DFT results

Crystal, Symmetry, Functional, Remark, Polycrystalline shear wave velocity [km s⁻¹], θD from the mean sound velocity [K]
Cd2Zn3Hg3S6Se2, P1, MACE-MPA-0 (machine-learned potential), -, 1.774, 203.0
Nb4Ru4C3N, I4mm, PBEsol, -, 4.272, 617.8
Mo4CoGaSe5S3, Cm, PET-OMat-S (machine-learned potential), -, 2.440, 304.1
Fe4PdPtNi10, P2/m, MACE-MPA-0 (machine-learned potential), -, 3.127, 456.4
BeZn2SSe2, Imm2, PBEsol, -, 2.792, 344.8
Au3Te6BrCl2, P1, r²SCAN+D3(BJ), -, 1.308, 142.8
RuWPt4Al8, C2/m, PET-OMat-S (machine-learned potential), -, 2.710, 360.1
ZnCd2HgTe4, P-42m, MACE-MPA-0 (machine-learned potential), -, 1.530, 156.2
Hf2ZrNi3Ga3, Amm2, PET-OMat-S (machine-learned potential), -, 2.514, 335.2
ordered Cs2Te1.5Se1.5, P1, PET-OMAD-S+D3(BJ) (machine-learned potential), -, 1.487, 150.5
MgZr5ScSn, Amm2, PET-OMat-S (machine-learned potential), -, 2.522, 297.1
BaSr2Mg3O6, C2, rigid-ion Morse (force field), -, 2.373, 314.2
TaTiPtAl3, P6_3mc, EAM (force field), doubtful: it relaxed to a cell whose proportions differ from the given one's by over 8%, 1.695, 223.7
Ba6Sc3AlO12, Amm2, rigid-ion Morse (force field), -, 2.271, 300.2
Cr2Co2Ni3Pt, Fmmm, PET-OMat-S (machine-learned potential), -, 3.259, 472.8
CdNb2O6, C2/m, PBEsol, -, 2.914, 410.3
Ti3Fe5RuSiGe2, Cm, PET-OMat-S+D3(BJ) (machine-learned potential), -, 4.159, 602.7
FeCo4Pd4Pt, Pmm2, PET-OMat-S (machine-learned potential), -, 2.664, 371.2
Ba2Cu2S3O, Fmmm, HSE06, -, 2.015, 240.0
InAl3AsP3, Pmm2, GFN1-xTB (tight binding), -, 2.971, 350.1
InAl3As2Sb2, Cm, r2SCAN, -, 2.721, 299.0
CoNi4Cu, P4/mmm, r2SCAN, -, 3.105, 469.8
Sr4In2Au6Sn3Ge5, Fmm2, PET-OMAD-S (machine-learned potential), -, 1.479, 174.8
Ba2Ge2As3P, C2, r2SCAN, -, 2.056, 225.5